Computed values

Crystal & Case & Theory & Remark & ¹⁷O NMR quadrupolar coupling parameter C_Q [MHz] \\
\hline
amorphous oxide with a metal composition of In:Ga:Zn = 1:4:1 & O atom (bonded to 1 In, 2 Ga and 1 Zn; 2.59 Å from the defect) at an O vacancy (charge 0; the missing O was bonded to 1 In, 2 Ga and 1 Zn; nearest metals Ga at 1.5 Å, Zn at 1.7 Å, Ga at 2.3 Å, In at 2.3 Å and Ga at 3.5 Å) & HSE06 on r²SCAN geometries & such values missed their lab check; a learned potential made the glass & 0.80 \\